First-principles data

r2SCAN gives Ba<sub>3</sub>SnO<sub>5</sub> [I4/mcm, No. 140] (remark: has imaginary modes; without LO-TO splitting) a highest phonon wavenumber at q = 0 (without LO–TO splitting) of 700 cm⁻¹.

r2SCAN gives CuZnPdF<sub>6</sub> [P-31c, No. 163] (remark: without LO-TO splitting) a highest phonon wavenumber at q = 0 (without LO–TO splitting) of 468 cm⁻¹.